r²SCAN+rVV10 predicts that a neutral B atom on In's site in unpassivated clean InN(10-10) surface (1.61 nm² slab cell) has an average boron–host bond length in the first atomic layer of the surface of 1.52 Å, an average B–host bond length for B in the second atomic layer of 1.65 Å, an average boron–host bond length (boron in the third atomic layer) of 1.67 Å, a mean B-host bond length in the third subsurface layer of 1.67 Å and a mean bond length ⟨d(B–host)⟩ for B at a site in the 6th atomic layer of 1.68 Å. LDA on r²SCAN+rVV10 geometries gives a shorted HfO₂-based FeCAP (Pca21 phase, (001) orientation) with MoSi₂(001) electrodes terminated by silicon (8 cation planes thick, tetragonal MoSi2 strained to fit the film, abrupt single-domain model, polarization counted from cubic fluorite) (remark: not checked against measurements) a normal component of the electric field within the film (negative if directed against the polarisation) of 5.1 MV/cm. rev-vdW-DF2 gives one Mo atom on an otherwise adsorbate-free monoclinic WO₃(001) slab (unreacted with the surface) (remark: the same calculation in r2SCAN+rVV10 missed its lab check; an atom lies within the surface; rests on an intact structure that is metastable against reacting with the surface) a −E_ads, relative to the free atom (positive for stable adsorption) of 5.25 eV. RPBE//r²SCAN+rVV10 gives the etch reaction ScF3(s) + 2 CH3COOH(g) → ScF(CH3COO)2(g) + 2 HF(g) of bulk ScF3 (Pm-3m) (remark: only r2SCAN+rVV10 has a lab check's verdict) an overall energy of reaction per atom etched of 2.25 eV. HSE06-D3(BJ)//r²SCAN+rVV10 gives the reaction SnH4(g) → SnH3* + H* (dissociative adsorption) at neighbouring atoms of two dimers in one row (bare Ge and bare Ge) on clean Si(001) 2×1 (2.36 nm² slab cell) (remark: r2SCAN+rVV10 missed its lab check on barriers; a barrierless path may exist; a state with two lone dangling bonds may have a lower, spin-polarized form) an Ea from the adsorbed state of 0.42 eV. r²SCAN-D4/SMD//B3LYP-D4 gives the aqueous oxidation of the Ge-Ge bond of GeH3-GeH3 (a cluster model of germanium) by H2O2 (single-step oxidation in 1 M etchant, 3 extra water molecules treated explicitly) (remark: this method missed its lab check; the change with temperature is unreliable; another saddle is lower in this method; ωB97M-V's barriers for Ge and SiGe are far above those from measured etch rates) a log10(k_Eyring/s⁻¹) per bond at 80 °C with 1 mol/L etchant of -8.6. one-shot HSE06 on r²SCAN+rVV10 orbitals and geometries gives a free-standing rutile (P42/mnm) TiO₂(110) slab with 6 cation layers (2×1 cell, bare, 1 Y_Ti + 1 H_i per 38 Å² cell, dopants in the outermost cation layer) (remark: the same calculation in r2SCAN+rVV10 missed its lab check) an yttrium segregation energy with respect to the slab center (negative values favor segregation) of -0.566 eV per Y. LDA predicts that Pca2₁ ZrO₂ ((011) film, biaxial strain ε = -3%, uniform switching, oxygen passing through the cation planes via the Pbcm structure) (remark: not checked against measurements) has a ΔEsw (switching barrier) of 117.5 meV per formula unit and a spontaneous polarization Ps (half the switched charge along c) of 65.3 μC/cm2. HSE06 on r²SCAN geometries gives the recoil ejection of H from the surface of modified H:Si(110), 1 ML H on top Si sites plus 1.6 H per nm² (T = 0 K, cell area A = 1.25 nm², outward recoil ⊥ surface, outermost H bound to 1 surface Si) (remark: the same calculation in r2SCAN missed its lab check on differences between elements' cohesive energies) an unrelaxed binding energy of H (cost of removal as a neutral atom, all atoms fixed) of 3.63 eV. r²SCAN+rVV10 with HSE06 band edges gives an I-on-Se substitution in As₂Se₃ (C2/m) (Wyckoff letter i, multiplicity 4, bonded to 3 As, mean bond length 2.58 Å) (remark: this method missed its lab check) a highest stable charge q of 1 e and a q_min (lowest stable charge state) of -1 e. r²SCAN with HSE06 band edges predicts that a Re-on-Mg substitution in ordered Mg₀.₁₂₅Zn₀.₈₇₅Se (F-43m) (ordered alloy) (remark: a further charge may be stable) has a q_min (lowest stable charge state) of 0.00 e. PBEsol on HSE06 geometries gives interstitial H (charge +1; 6.8 Å into the Si0.75Ge0.25 from the interface; nearest its centre are H at 0.0 Å, Si at 1.6 Å and Ge at 1.7 Å) in a stack of SiO₂/Si₀.₇₅Ge₀.₂₅(001) stack with the Si₀.₇₅Ge₀.₂₅ coherently strained to silicon (remark: atoms' shifts narrowly missed their lab check; one small model of the interface; the alloy is an ordered stand-in) an initial-state Si 2p BE with the defect minus that without it, for one atom 1.6 Å from the defect center of 0.72 eV, an initial-state Ge 2p BE with the defect minus that without it, for one atom 1.7 Å from the defect center of 0.90 eV, a defect-induced ΔEB(Si 2p) (initial state, averaged over 2 atoms 3.0 Å from the defect center) of 0.32 eV, an initial-state Ge 2p BE with the defect minus that without it, for one atom 3.0 Å from the defect center of 0.40 eV, an initial-state Si 2p BE with the defect minus that without it, for one atom 3.1 Å from the defect center of 0.37 eV and an initial-state ΔBE(Si 2p) due to the defect (single atom, lower ΔBE of 2 site types 3.2 Å from defect center) of 0.35 eV.